1. LuSbO4 (space group P21/c), on the lattice of LuBiO4: HSE06 nearest-neighbor distance averaged over all atoms 2.030 Å, average nearest-neighbor distance at the 6-coordinate Sb site 2.018 Å
2. Ag6InSb (space group I4/mmm): HSE06 electronic DOS in a window of about ±0.2 eV centered on the Fermi energy 0.197 states/eV per atom, isotropic shear modulus μ (Hill approximation) 18.53 GPa, Young's modulus (Voigt–Reuss–Hill average) 51.37 GPa, elastic tensor component C11 114.4 GPa, elastic tensor component C12 45.56 GPa, elastic tensor component C13 63.88 GPa
3. Cu5Hg2Al (space group I4/mmm): MACE-MPA-0 (machine-learned potential) frequency of the lowest Γ-point optical mode (negative values denote imaginary frequencies) -46.90 1/cm
4. Ni2CuPb (space group Pmmn): PET-OMat-S (machine-learned potential) (remark: without LO-TO splitting) highest phonon wavenumber at q = 0 (without LO–TO splitting) 230 1/cm
5. CH8N4O4Te (space group P-1), -2% biaxial strain in the (100) plane: rVV10 volume per atom 9.4 A^3/atom
6. ordered Mg0.2Zn0.8S0.2Te0.8 (space group I-4m2), +4.5% uniaxial strain along [110]: HSE06 calculated E_g (direct) 2.102 eV, elastic strain energy 7.187 meV/atom, σ (uniaxial, tension positive) 1.991 GPa
7. C15H15N3O2 (space group P-1), at 3 GPa: vdW-DF2 directional harmonic mean hole mass ⟨1/m_h*⟩⁻¹ 2.304 m_e
8. C5FeO5 (space group C2/c), at 8 GPa: rVV10 (remark: doubtful: two programs disagree under rVV10) effective mass of electrons 5.75 m_e